Simulation summary

Sc2InBN4 (P4/mmm)
functional: GGA-PBEsol
crystallographic density Dx: 5.061 g/cc
average nearest-neighbor distance ⟨dNN⟩: 1.841 Å
length of lattice vector a: 3.242 Å
cell length c: 8.477 Å
average B-site bond length (6 nearest neighbors): 2.038 Å

Au₂I₆LiSb (P4/m, No. 83)
functional: GGA-PBE
crystallographic density Dx: 5.543 g/cc
average nearest-neighbor distance ⟨dNN⟩: 2.971 Å
length of lattice vector a: 8.413 Å
cell length c: 5.436 Å
average Au-site bond length (4 nearest neighbors): 3.278 Å

Mg4CuS5 (I4/mmm)
functional: GGA-PBEsol
crystallographic density Dx: 3.193 g/cc
average nearest-neighbor distance ⟨dNN⟩: 2.504 Å
length of lattice vector a: 3.617 Å
cell length c: 25.52 Å
average S-site bond length (6 nearest neighbors): 2.556 Å

Cr₂SbTe₂ (P6₃/mmc, No. 194)
functional: rev-vdW-DF2
crystallographic density Dx: 6.739 g/cc
average nearest-neighbor distance ⟨dNN⟩: 2.685 Å
length of lattice vector a: 3.913 Å
cell length c: 17.87 Å
average Cr-site bond length (7 nearest neighbors): 2.757 Å

diberyllium carbide (Fm3̄m, No. 225), (110) in-plane biaxial strain of +0.8%
functional: GGA-PBEsol
crystallographic density Dx: 2.447 g/cc
average nearest-neighbor distance ⟨dNN⟩: 1.871 Å
min. Be–1NN distance: 1.871 Å
longest Be–neighbour distance in the first coordination sphere: 1.884 Å
(110) out-of-plane strain: -0.166 %
lab value: unstrained Be2C (Fm-3m): density = 2.4 g/cm³

BInP₂ (C2/m, No. 12)
functional: GGA-PBE
crystallographic density Dx: 4.531 g/cc
average nearest-neighbor distance ⟨dNN⟩: 2.057 Å
length of lattice vector a: 11.74 Å
unit-cell edge length b: 3.255 Å
cell length c: 8.769 Å
β (conventional cell): 124.8 deg

AsCd₂O₆Sc (P4/mmm, No. 123)
functional: GGA-PBEsol
crystallographic density Dx: 6.288 g/cc
average nearest-neighbor distance ⟨dNN⟩: 2.021 Å
length of lattice vector a: 3.923 Å
cell length c: 7.563 Å
average As-site bond length (6 nearest neighbors): 1.885 Å

ordered Mg₀.₇₅Zn₀.₂₅S (Pm3̄m, No. 221)
functional: GGA-PBE
crystallographic density Dx: 3.156 g/cc
average nearest-neighbor distance ⟨dNN⟩: 2.598 Å
length of lattice vector a: 5.195 Å
average Zn-site bond length (6 nearest neighbors): 2.598 Å

ordered Al₀.₂₅Ga₀.₇₅As₀.₅Sb₀.₅ (P1, No. 1), P1 site ordering, fraction of unlike pairs = 42%
functional: GGA-PBE
crystallographic density Dx: 4.874 g/cc
average nearest-neighbor distance ⟨dNN⟩: 2.542 Å
length of lattice vector a: 7.317 Å
unit-cell edge length b: 7.342 Å
cell length c: 8.471 Å

AgCNO (R3m, No. 160)
functional: GGA-PBEsol
crystallographic density Dx: 4.268 g/cc
average nearest-neighbor distance ⟨dNN⟩: 1.486 Å
length of lattice vector a: 3.644 Å
cell length c: 15.21 Å
average Ag-site bond length (6 nearest neighbors): 2.504 Å

AgCu₃Nb₂ (P3m1, No. 156)
functional: r²SCAN
crystallographic density Dx: 8.973 g/cc
average nearest-neighbor distance ⟨dNN⟩: 2.671 Å
length of lattice vector a: 2.757 Å
cell length c: 13.62 Å
average Nb-site bond length (12 nearest neighbors): 2.804 Å

rock-salt lithium chloride (Fm3̄m, No. 225), (110) in-plane biaxial strain of -2%
functional: GGA-PBEsol
crystallographic density Dx: 2.235 g/cc
average nearest-neighbor distance ⟨dNN⟩: 2.480 Å
min. Li–1NN distance: 2.480 Å
longest Li–neighbour distance in the first coordination sphere: 2.521 Å
(110) out-of-plane strain: 1.213 %
lab value: unstrained LiCl (rock-salt, Fm-3m): density = 2.068 g/cm³ (298 K)